Calculated properties

C-type Y₂O₃, Ti-for-Y substitution, on Y bonded to 6 O at 2.28 Å on average, magnetization 1 μB per cell at charge +2 and 0 μB per cell at charge +1, not the lowest-energy form at charge +1; HISS (remark: the host also self-traps holes; from an extrapolated curve; such barriers missed their lab check, and real ones can be far lower); Marcus capture barrier (hole capture at charge +1): 0.08 eV
hexagonal La₂O₃ (P3̄m1, trigonal), Ge-for-La substitution, total spin moment of 1 μB in the -2 charge state and 0 μB in the -3 charge state; r²SCAN (remark: one charge is never the lowest (negative U); it has rearranged away from the named sites; the host also self-traps holes; such barriers missed their lab check, and real ones can be far lower); Marcus capture barrier (hole capture at charge -3): 1.98 eV
monoclinic HfO₂, oxygen divacancy (V(O)–V(O)), at O sites with 3 Hf neighbors (average 2.08 Å) and 3 Hf neighbors (average 2.08 Å), spin moment 1 μB in the +3 charge state and 0 μB in the +2 charge state; HISS (remark: the pair isn't bound at some charges; such barriers missed their lab check, and real ones can be far lower); Marcus capture barrier (electron capture at charge +3): 0.65 eV
4H-SiC, pair made of a vanadium-for-Si substitution and a vacancy on the C sublattice, C(h) and Si(h) sites, total moment 0 μB at q = -1 and 1 μB at q = -2, metastable geometry at q = -2; HISS (remark: such barriers missed their lab check, and real ones can be far lower); Marcus capture barrier (electron capture at charge -1): 0.09 eV